TASK on r2SCAN geometries gives GaN (P63mc) with Sn on 6.25% of the Ga sites (2.7×10²¹ cm⁻³) (periodic array of neutral dopants, at the undoped r2SCAN lattice, no spin-orbit coupling) (remark: not checked against measurements) a Fermi level above the conduction band edge (undoped host with as many electrons in rigid bands) of 1.897 eV and a density of states at the Fermi level (undoped host with as many electrons in rigid bands) of 3.5e+21 per eV per cm³.

LAK on r2SCAN geometries predicts that β-Ga2O3 (C2/m) with H on 2.78% of the O sites (1.6×10²¹ cm⁻³) (periodic array of neutral dopants, site beside 3 Ga (1 of them tetrahedral), at the undoped r2SCAN lattice, site symmetry m, no spin-orbit coupling) (remark: not checked against measurements; another form is close in energy, and other methods may prefer it) has a Fermi level above the conduction band edge (undoped host with as many electrons in jellium) of 1.343 eV.

TASK on r2SCAN geometries predicts that GaAs (F-43m) with Si on 3.12% of the Ga sites (6.9×10²⁰ cm⁻³) (periodic array of neutral dopants, at the undoped r2SCAN lattice, no spin-orbit coupling) (remark: not checked against measurements; the sampled k-points may miss some valleys) has a Fermi level above the conduction band edge (undoped host with as many electrons in jellium) of 0.654 eV.

TASK on r2SCAN geometries predicts that InGaZnO4 (R3m) with Si on 11.1% of the In sites (1.4×10²¹ cm⁻³) (crystal with Ga and Zn in separate layers, periodic array of neutral dopants, at the undoped r2SCAN lattice, no spin-orbit coupling) (remark: not checked against measurements) has a Fermi level above the conduction band edge (undoped host with as many electrons in rigid bands) of 1.249 eV and a density of states at the Fermi level (undoped host with as many electrons in rigid bands) of 2.1e+21 per eV per cm³.

TASK on r2SCAN geometries predicts that GaN in the P63mc structure containing 9.2×10²⁰ tin impurities per cubic centimeter on 2.08% of the gallium lattice positions (periodic array of neutral dopants, at the undoped r2SCAN lattice, no spin-orbit coupling) (remark: not checked against measurements) has a Fermi level above the conduction band edge (undoped host with as many electrons in jellium) of 1.161 eV.

r2SCAN meta-GGA predicts that InGaZnO4 (R3m) with Zr on 11.1% of the Zn sites (1.4×10²¹ cm⁻³) (crystal with Ga and Zn in separate layers, periodic array of neutral dopants, at the undoped r2SCAN lattice, no spin-orbit coupling) (remark: not checked against measurements) has a Fermi level above the conduction band edge (undoped host with as many electrons in rigid bands) of 1.875 eV and a density of states at the Fermi level (undoped host with as many electrons in rigid bands) of 3.1e+21 per eV per cm³.

TASK on r2SCAN geometries gives InP (F-43m) with Si on 6.25% of the In sites (1.2×10²¹ cm⁻³) (periodic array of neutral dopants, at the undoped r2SCAN+rVV10 lattice, no spin-orbit coupling) (remark: not checked against measurements) a Fermi level above the conduction band edge (undoped host with as many electrons in rigid bands) of 0.859 eV and a density of states at the Fermi level (undoped host with as many electrons in rigid bands) of 6e+21 per eV per cm³.

TASK on r2SCAN geometries gives Bi-substituted SiGe (F-43m, 3.12% Bi occupancy on the Si site, 7.3×10²⁰ cm⁻³) (ordered alloy, periodic array of neutral dopants, at the undoped r2SCAN lattice, no spin-orbit coupling) (remark: not checked against measurements; the band is ill-defined at some k-points; the Fermi level is uncertain) a Fermi level above the conduction band edge of 0.222 eV.

TASK on r2SCAN geometries gives tetragonal SnO2 (P42/mnm) with 6.25% of the Sn atoms replaced by Sb (1.7×10²¹ cm⁻³) (periodic array of neutral dopants, at the undoped r2SCAN lattice, no spin-orbit coupling) (remark: not checked against measurements) a Fermi level above the conduction band edge of 1.445 eV.

LAK on r2SCAN geometries gives R3m-structured InGaZnO4 with 7.7×10²⁰ Si atoms per cubic centimeter in place of 6.25% of its Zn atoms (crystal with Ga and Zn in separate layers, periodic array of neutral dopants, at the undoped r2SCAN lattice, site symmetry m, no spin-orbit coupling) (remark: not checked against measurements) a Fermi level above the conduction band edge of 1.379 eV.

LAK on r2SCAN geometries gives β-Ga2O3 (C2/m) with Ce on 8.33% of the Ga sites (3.2×10²¹ cm⁻³) (periodic array of neutral dopants, site beside 6 O, at the undoped r2SCAN lattice, no spin-orbit coupling) (remark: not checked against measurements; dopant states pin the Fermi level, so the carrier count is an estimate) a Fermi level above the conduction band edge of 0.437 eV.

r2SCAN meta-GGA gives SiC (polytype 3C, space group F-43m, dopant Sb, C-site dopant occupancy 3.12%, concentration 1.5×10²¹ cm⁻³) (periodic array of neutral dopants, at the undoped r2SCAN lattice, no spin-orbit coupling) (remark: not checked against measurements) a Fermi level above the conduction band edge (undoped host with as many electrons in rigid bands) of 0.643 eV and a density of states at the Fermi level (undoped host with as many electrons in rigid bands) of 4e+21 per eV per cm³.

HSE06 on r2SCAN geometries predicts that In2O3 (Ia-3) with W on 6.25% of the In sites (1.9×10²¹ cm⁻³) (periodic array of neutral dopants, site beside 6 O, at the undoped r2SCAN lattice, site symmetry 2, no spin-orbit coupling) (remark: not checked against measurements; another form is close in energy, and other methods may prefer it) has a Fermi level above the conduction band edge (undoped host with as many electrons in jellium) of 1.774 eV.

LAK on r2SCAN geometries gives C2/m β-Ga2O3 with 2.5% Si substitution on the Ga sublattice (9.5×10²⁰ dopants/cm³) (periodic array of neutral dopants, site beside 4 O, at the undoped r2SCAN lattice, no spin-orbit coupling) (remark: not checked against measurements) a Fermi level above the conduction band edge (undoped host with as many electrons in jellium) of 1.026 eV.

r2SCAN meta-GGA gives C2/m β-Ga2O3 with 1.11% F substitution on the O sublattice (6.3×10²⁰ dopants/cm³) (periodic array of neutral dopants, site beside 3 Ga (1 of them tetrahedral), at the undoped r2SCAN lattice, site symmetry m, no spin-orbit coupling) (remark: not checked against measurements; another form is close in energy, and other methods may prefer it) a Fermi level above the conduction band edge (undoped host with as many electrons in jellium) of 0.840 eV.

TASK on r2SCAN geometries predicts that GaN (P63mc) at a doping level of 1.2×10²¹ cm⁻³ (2.78% substitution of Ga by Ge) (periodic array of neutral dopants, at the undoped r2SCAN lattice, no spin-orbit coupling) (remark: not checked against measurements) has a Fermi level above the conduction band edge of 1.320 eV.

HSE06 on r2SCAN geometries gives 3C-SiC (F-43m) with Te on 1.56% of the Si sites (7.6×10²⁰ cm⁻³) (periodic array of neutral dopants, at the undoped r2SCAN lattice, no spin-orbit coupling) (remark: not checked against measurements) a Fermi level above the conduction band edge (undoped host with as many electrons in jellium) of 0.668 eV.

HSE06 on r2SCAN geometries gives ZnO (P63mc) at a doping level of 1.2×10²¹ cm⁻³ (2.78% substitution of Zn by Nb) (periodic array of neutral dopants, at the undoped r2SCAN lattice, site symmetry m, no spin-orbit coupling) (remark: not checked against measurements; another form is close in energy, and other methods may prefer it) a Fermi level above the conduction band edge (undoped host with as many electrons in jellium) of 1.214 eV.

HSE06 on r2SCAN geometries predicts that Ge (Fd-3m) with Bi on 0.781% of the Ge sites (3.4×10²⁰ cm⁻³) (periodic array of neutral dopants, at the undoped r2SCAN lattice, no spin-orbit coupling, conduction band edge taken at L) (remark: not checked against measurements; the sampled k-points may miss some valleys) has a Fermi level above the conduction band edge of 0.285 eV.

TASK on r2SCAN geometries gives GaN (P63mc) with Si on 1.39% of the Ga sites (6.1×10²⁰ cm⁻³) (periodic array of neutral dopants, at the undoped r2SCAN lattice, no spin-orbit coupling) (remark: not checked against measurements) a Fermi level above the conduction band edge (undoped host with as many electrons in rigid bands) of 0.943 eV and a density of states at the Fermi level (undoped host with as many electrons in rigid bands) of 1.3e+21 per eV per cm³.

r2SCAN meta-GGA predicts that GaAs:Sn (F-43m, [Sn] = 1.4×10²¹ cm⁻³, 6.25% of the Ga sublattice) (periodic array of neutral dopants, at the undoped r2SCAN lattice, no spin-orbit coupling) (remark: not checked against measurements; the sampled k-points may miss some valleys) has a Fermi level above the conduction band edge (undoped host with as many electrons in jellium) of 0.868 eV.

HSE06 on r2SCAN geometries predicts that P-4m2 Si3Ge with 7.5×10²⁰ Te atoms/cm³ occupying 6.25% of the Ge positions (ordered alloy, periodic array of neutral dopants, at the undoped r2SCAN lattice, no spin-orbit coupling) (remark: not checked against measurements) has a Fermi level above the conduction band edge (undoped host with as many electrons in rigid bands) of 0.540 eV and a density of states at the Fermi level (undoped host with as many electrons in rigid bands) of 6.8e+21 per eV per cm³.

TASK on r2SCAN geometries predicts that InGaZnO4:Ge (R3m, 11.1% substitution on the Zn site, [Ge] = 1.4×10²¹ cm⁻³) (crystal with Ga and Zn in separate layers, periodic array of neutral dopants, at the undoped r2SCAN lattice, no spin-orbit coupling) (remark: not checked against measurements) has a Fermi level above the conduction band edge (undoped host with as many electrons in rigid bands) of 1.793 eV and a density of states at the Fermi level (undoped host with as many electrons in rigid bands) of 3.1e+21 per eV per cm³.

r2SCAN meta-GGA predicts that GaN in the P63mc structure containing 9.2×10²⁰ silicon impurities per cubic centimeter on 2.08% of the gallium lattice positions (periodic array of neutral dopants, at the undoped r2SCAN lattice, no spin-orbit coupling) (remark: not checked against measurements) has a Fermi level above the conduction band edge (undoped host with as many electrons in rigid bands) of 1.173 eV and a density of states at the Fermi level (undoped host with as many electrons in rigid bands) of 1.7e+21 per eV per cm³.

r2SCAN meta-GGA predicts that GaN (P63mc) with Ge on 6.25% of the Ga sites (2.7×10²¹ cm⁻³) (periodic array of neutral dopants, at the undoped r2SCAN lattice, no spin-orbit coupling) (remark: not checked against measurements) has a Fermi level above the conduction band edge (undoped host with as many electrons in rigid bands) of 1.883 eV and a density of states at the Fermi level (undoped host with as many electrons in rigid bands) of 3.7e+21 per eV per cm³.

r2SCAN meta-GGA gives beta-Ga2O3 (C2/m) containing 1.6×10²¹ germanium atoms per cubic centimeter in place of 4.17% of its gallium atoms (periodic array of neutral dopants, site beside 4 O, at the undoped r2SCAN lattice, site symmetry m, no spin-orbit coupling) (remark: not checked against measurements; another form is close in energy, and other methods may prefer it) a Fermi level above the conduction band edge of 1.338 eV.

r2SCAN meta-GGA gives C2/m β-Ga2O3 with 1.67% Ta substitution on the Ga sublattice (6.3×10²⁰ dopants/cm³) (periodic array of neutral dopants, site beside 6 O, at the undoped r2SCAN lattice, no spin-orbit coupling) (remark: not checked against measurements) a Fermi level above the conduction band edge (undoped host with as many electrons in jellium) of 0.840 eV.

TASK on r2SCAN geometries gives β-Ga2O3 (C2/m) with F on 1.67% of the O sites (9.5×10²⁰ cm⁻³) (periodic array of neutral dopants, site beside 3 Ga (1 of them tetrahedral), at the undoped r2SCAN lattice, site symmetry m, no spin-orbit coupling) (remark: not checked against measurements; another form is close in energy, and other methods may prefer it) a Fermi level above the conduction band edge (undoped host with as many electrons in rigid bands) of 0.971 eV and a density of states at the Fermi level (undoped host with as many electrons in rigid bands) of 1.8e+21 per eV per cm³.

LAK on r2SCAN geometries gives ZnO (P63mc) at a doping level of 1.2×10²¹ cm⁻³ (2.78% substitution of Zn by Ge) (periodic array of neutral dopants, at the undoped r2SCAN lattice, no spin-orbit coupling) (remark: not checked against measurements) a Fermi level above the conduction band edge (undoped host with as many electrons in rigid bands) of 1.645 eV and a density of states at the Fermi level (undoped host with as many electrons in rigid bands) of 3.1e+21 per eV per cm³.

TASK on r2SCAN geometries predicts that In2O3 in the Ia-3 structure with 1.56% substitution of In by Sn (4.8×10²⁰ cm⁻³) (periodic array of neutral dopants, site beside 6 O, at the undoped r2SCAN lattice, site symmetry -3, no spin-orbit coupling) (remark: not checked against measurements; another form is close in energy, and other methods may prefer it) has a Fermi level above the conduction band edge (undoped host with as many electrons in rigid bands) of 0.758 eV and a density of states at the Fermi level (undoped host with as many electrons in rigid bands) of 1.1e+21 per eV per cm³.

LAK on r2SCAN geometries gives Si3Ge (P-4m2) with Sb on 2.08% of the Ge sites (2.5×10²⁰ cm⁻³) (ordered alloy, periodic array of neutral dopants, at the undoped r2SCAN lattice, no spin-orbit coupling) (remark: not checked against measurements; the sampled k-points may miss some valleys) a Fermi level above the conduction band edge of 0.229 eV.

LAK on r2SCAN geometries predicts that InGaZnO4:W (R3m, 25% substitution on the In site, [W] = 3.1×10²¹ cm⁻³) (crystal with Ga and Zn in separate layers, periodic array of neutral dopants, at the undoped r2SCAN lattice, no spin-orbit coupling) (remark: not checked against measurements; dopant states pin the Fermi level, so the carrier count is an estimate) has a Fermi level above the conduction band edge of 0.691 eV.